DFT results

Be1 Cd3 S4 in #121 by r²SCAN → mean linear thermal expansion at 300 K 6.2 ppm/K, mean linear thermal expansion from 300 to 1000 K 7.2 ppm/K, fully quasi harmonic thermal expansion at 300 K 6.3 ppm/K, mean Gruneisen parameter at 300 K 0.75, thermal pressure at 300 K 1.2 MPa/K, zero point swelling 0.58 % of volume
InAl3N4 in Cm by r²SCAN → mean linear thermal expansion at 300 K 3.6 ppm/K, mean linear thermal expansion from 300 to 1000 K 5.3 ppm/K, fully quasi harmonic thermal expansion at 300 K 3.6 ppm/K, mean Gruneisen parameter at 300 K 0.85, thermal pressure at 300 K 2.0 MPa/K, zero point swelling 0.75 % of volume